Simulation summary

- gas-phase dissociation W(CO)4(SMe2) → W(CO)4 + Me2S: B2GP-PLYP-D3(BJ)//ωB97X-D3(BJ) (remark: not checked against measurements) bond dissociation energy at 0 K 1.92 eV
- an isolated pair of neutral C and S atoms, lowest electronic state found, head-on collision, by centre-of-mass energy: scalar-relativistic MP2 (remark: not checked against measurements) classical turning point at 1000 eV 0.3022 angstrom
- cadmium–tellurium neutral-atom pair in isolation, lowest electronic state obtained, classical binary collision, repulsive part of the potential only, energy in the centre-of-mass frame: scalar-relativistic MP2 (remark: not checked against measurements; less sure, as one determinant describes the pair poorly) diffusion cross-section Q⁽¹⁾ at E = 300 eV 3.58 Å², diffusion cross-section Q⁽¹⁾ at E = 1000 eV 2.05 Å²
- amorphous Si3N4, surface groups: 4.3 NH2/nm² + 4.3 NH/nm², reaction N-H* + Hf(NEtMe)4 → N-Hf(NEtMe)3* + HNEtMe (Hf(NEtMe)4 = tetrakis(ethylmethylamido)hafnium) at a full inhibitor layer of acetic acid (bound by AcOH + NH2* → C2H3O2* + NH3; 4.3 per nm²), less one molecule per cell,, lateral cell area 1.16 nm², under 10 Pa of gas: transition-state theory on r2SCAN+rVV10 (remark: not checked against measurements; its edge-sharing tetrahedra may be unusually reactive; one patch of a glass that a learned potential made; the slab has a lower form; with estimated vibrations) base-10 logarithm of the reverse rate coefficient in s⁻¹ at 250 °C 11.5, log10 of the reactive sticking coefficient at 250 °C -10.3
- cubic InP [F-43m], V_P at the (111) ISF, q = +1, with respect to the same defect in the bulk on the polar fault's low-energy side: PBEsol on rescaled r2SCAN geometries (VASP) (remark: not checked against measurements; the reference site may not be converged; a lower structure may be missing; uncertain by about 0.005 eV from the potential step across the fault) site energy at 0.4 Å from the fault center toward the anion face (hexagonal stacking) -0.056 eV, E_site at d = 3.0 Å from the fault center (cation-face side, hexagonal layer) -0.039 eV
- amorphous InGaZnO4 (cooled at 270 K/ps), O atom (bonded to 1 In, 1 Ga and 2 Zn at 1.89 to 2.17 Å), defect-free, quenched sample 6: LAK on r2SCAN geometries (remark: such values missed their lab check; a learned potential made the glass) electric quadrupole coupling constant C_Q of the O-17 nucleus 1.71 MHz
- elementary step acac* + HCOOH* -> Hacac* + HCOO* on the Co(0001) surface, Hacac: acetylacetone (enol), acac: acetylacetonate: harmonic transition-state theory on rev-vdW-DF2 (remark: this method missed its lab check on barriers) 200 °C forward rate constant per site at unit coverages, log10(k/s⁻¹) 8.1, 300 °C forward rate constant per site at unit coverages, log10(k/s⁻¹) 8.9, 400 °C forward rate constant per site at unit coverages, log10(k/s⁻¹) 9.4, log10 of the reverse rate constant in s⁻¹ at 300 °C, per site at unit coverages 8.0
- slab of Si(111) whose top-layer atoms are each capped with one H, etch step (*Si)3Si• + SF4(g) → (*Si)3SiF + SF3(g) (the dangling bond taking F from SF4), simulation cell of 1.15 nm²: r2SCAN+rVV10 (remark: a structure isn't fully relaxed) Si–F distance of the newly created bond at the product geometry 1.62 angstrom